Compound, Space group, System, Theory, Largest principal self-force constant with all other atoms frozen [eV/Å²], Intermediate principal value of the onsite force-constant tensor Φii (all other atoms clamped) [eV/Å²], on-site force constant along the softest direction (all other atoms fixed) [eV/Å²]
4H-carborundum, "P63mc, hexagonal", "N_i-N_C, 4H polytype, charge +1, Cs symmetry, atom: the defect's N nearest to C, with 1 C and 2 Si as neighbours", DFT-r2SCAN, 48.2, 47.6, 5.92